Computed values

SiO2 on pseudomorphic Si0.75Ge0.25(001) with the in-plane lattice constant of Si, Si dangling bond (backed by two Si and one Ge, a centre of the Pb family) with added S near the interface, within Si0.75Ge0.25, 0.9 Å from interface no. 1 by TASK (remark: one site in one model; one charge is only metastable; a lower structure may be missing; the passivant also bonds to other atoms; the defect moves or rebonds away from this site; the same calculation in HSE06 missed its lab check) -> energy of the +1/0 transition level relative to the valence-band edge of Si0.75Ge0.25 -0.31 eV